Simulation summary

orthorhombic ordered Ta0.75Nb0.25W [Pmm2, #25]
functional: HSE06 hybrid DFT
DOS within ~0.2 eV of E_F: 0.709 states/eV per atom

triclinic rubidium tribromide (RbBr3) [P-1, #2], constrained to the KBr3 lattice
functional: PET-OMAD-S (machine-learned potential)
minimum optical phonon frequency ω_min at the Γ point (imaginary modes negative): 16.66 cm^-1